DFT (PBE) predicts that LaYAl2O6 (I-42m) has a theoretical smallest direct gap of 3.706 eV.
HSE06@PBE gives SnTlCsF6 (P3m1) a theoretical smallest direct gap of 6.451 eV.
Experiment gives SnS (orthorhombic, Pnma) a smallest direct gap of 1.3 eV (bulk). HSE06 hybrid DFT predicts that SnS (F-43m) has a theoretical smallest direct gap of 1.103 eV.
Measurements on HgGa2Se4 (I-4) find a smallest direct gap of 1.95 eV (thiogallate, 300 K, optical). DFT-LDA predicts that defect chalcopyrite HgGa2Se4 (I-4) has a theoretical smallest direct gap of 0.820 eV.
HSE06 hybrid DFT gives Al2Sc2YN5 (R-3m) a theoretical smallest direct gap of 2.553 eV.
HSE06@PBE predicts that SnHf3O8 (P-4m2) (at 6 GPa) has a theoretical smallest direct gap of 4.484 eV.
PBE0+D3(BJ)-ATM predicts that AuNa3I4 (R-3m) has a theoretical smallest direct gap of 3.174 eV.
PBE0@PBE predicts that Zn2STe (P-4m2) (-2.25% biaxial strain in the (110) plane) has a theoretical smallest direct gap of 2.459 eV.